crystal & space group & functional & remark & result \\
\hline
Cs2TiSe3 & Cmcm & r²SCAN & - & E_form -1.51 eV/atom \\
ScMnSi (21-30) surface & P-62m & r²SCAN & - & specific surface energy 1.82 J m⁻² \\
Y2C3Sb & C2/m & r2SCAN+rVV10 & - & net magnetization 0.00 μ_B/atom \\
LaY2GaO6 & P2_1 & r²SCAN & - & density ρ 5.57 g cm⁻³; ΔE vs. competing phases 29 meV/atom; cohesive energy per atom 6.60 eV/atom \\
SrV2O5 & C2/c & r2SCAN+U & - & shear modulus μ 38 GPa; modulus of elasticity in tension 102 GPa \\
WTcO4 & I4_1md & HSE & - & theoretical band gap 0.00 eV \\
InAl4As5 & P2_1 & r2SCAN+rVV10 & - & density ρ 4.19 g cm⁻³; ΔE vs. competing phases 6 meV/atom; cohesive energy per atom 3.84 eV/atom \\
Ni4Pd5Au3 & P4/mmm & r²SCAN & the magnetic order is undecided & largest atomic magnetic moment 0.90 Bohr magnetons; volume magnetization μ_0M 0.28 T; Fermi-level spin polarization magnitude 43 %; energy by which FM order is favored over the best competing order 1 meV per magnetic atom \\
Sr2Mg10Hg2Pb7 & I4mm & r²SCAN & - & V/N 28.2 Å3/atom \\
Sr2Fe3PoO6 & Fmm2 & r²SCAN & - & net magnetization 0.00 μ_B/atom \\
LaRuF7 & P-1 & r2SCAN+rVV10 & - & E_form -3.10 eV/atom \\
AgAs15O40 & C2 & r²SCAN & - & density ρ 4.44 g cm⁻³; ΔE vs. competing phases 62 meV/atom; cohesive energy per atom 3.90 eV/atom \\
Zn3(PO4)2 & Aea2 & r²SCAN & - & net magnetization 0.00 μ_B/atom \\
BaSn2 & P-3m1 & GGA-PBEsol & - & net magnetization 0.00 μ_B/atom \\
L12 ZrPt3 & Pm-3m & r²SCAN & - & Pt d-band centre (occupied states only) -4.49 eV \\
IrPtSnSiSb & P21 & r2SCAN+rVV10 & - & density ρ 11.32 g cm⁻³; ΔE vs. competing phases 56 meV/atom; cohesive energy per atom 5.49 eV/atom; density of states at the Fermi level 0.40 per eV per atom \\